Simulation summary

crystal; system; method; remark; parent bulk phase energy with the monoclinic (P21/c) bulk set to zero [meV per cation]
polar o-phase (Pca21) Hf₀.₅Zr₀.₅O₂ (001) film with 8 layers of metal ions and vacuum on both sides; polar axis c, Hf and Zr in alternate planes, with 2 H2O taken up on each face per 26 Å² cell, faces named by its polarization as cut; one-shot HSE06 on r2SCAN+rVV10 orbitals and geometries; not checked against measurements; 66.7
t-ZrO₂ (110) slab in vacuum (P42/nmc, 4 cation layers); indexed on a 3.6 × 3.6 × 5.2 Å cell, in-plane lattice relaxed, with areas as cut, bare, held to its symmetry; one-shot HSE06 on r2SCAN+rVV10 orbitals and geometries; not checked against measurements; 96.6
freestanding HfO₂ membrane with (110) faces and 12 cation layers, derived from the cubic Fm-3m polymorph; bare, held to its symmetry; LDA on r2SCAN+rVV10 geometries; not checked against measurements; 166.0